We ran PBEsol on CsNa2TaSe4 (space group I-42m) and found that its mass per unit volume is 4.333 g/cm³, its average nearest-neighbor distance ⟨dNN⟩ is 2.682 angstrom, its a-axis length is 7.559 angstrom, its cell length c is 9.065 angstrom and its ⟨dNN⟩ (Ta site, 4-fold coordination) is 2.400 angstrom.

We ran r2SCAN on CaSn2Bi2 (space group P63/mmc) and found that its mass per unit volume is 6.110 g/cm³, its average nearest-neighbor distance ⟨dNN⟩ is 3.084 angstrom, its a-axis length is 4.513 angstrom, its cell length c is 21.43 angstrom and its ⟨dNN⟩ (Sn site, 4-fold coordination) is 3.182 angstrom.